Calculated properties

compound, symmetry, case, functional, remark, formation energy [eV]
Ba2MgZn3Al4, No. 115, "neutral Al vacancy (site 1 of 3), 30-atom cell, from the pure elements", r2SCAN, -, 1.22
Zr2PtGe2, No. 127, "neutral Zr vacancy, 30-atom cell, from the pure elements", revTPSS, doubtful: it includes the strain energy of another functional's geometry, 2.51
Cs2PdSeTe, No. 44, "neutral Pd antisite on the Te site, 35-atom cell, from the pure elements", r2SCAN+D3(BJ)-ATM, -, 2.64
WMo3S4Te4, No. 25, "neutral Mo vacancy (next to 2 S), 24-atom cell, from the pure elements", rVV10, -, 3.41
Sc3TiN4, No. 65, "neutral N interstitial, 32-atom cell, from the pure elements", LDA, doubtful: it includes the strain energy of another functional's geometry, 2.34
PbTe2, No. 205, "neutral Pb vacancy, 24-atom cell, Pb-rich", LDA, -, 1.54
Ta2NbWSi8, P2/m, "neutral Nb-on-Ta antisite (site 2 of 2), 24-atom cell, from the pure elements", r2SCAN, -, -0.15
Y2Cu2Ga, No. 12, "neutral Ga antisite on the Y site, 35-atom cell, from the pure elements", r2SCAN+SOC, doubtful: it includes the strain energy of another functional's geometry, 0.47
CsRbLi2Se2, P4mm, "neutral Cs vacancy, 48-atom cell, from the pure elements", BLYP+D3, doubtful: it includes the strain energy of another functional's geometry, 3.20
Y8Si3Te3Se, R-3m, "neutral Te vacancy, 30-atom cell, from the pure elements", r2SCAN, -, 4.18
Sr2PtNi3Ge4, No. 115, "neutral Sr interstitial, 30-atom cell, from the pure elements", r2SCAN, doubtful, 3.72
RuPtNiAl3, P4mm, "neutral Pt vacancy, 24-atom cell, from the pure elements", SOGGA, doubtful: it includes the strain energy of another functional's geometry, 2.23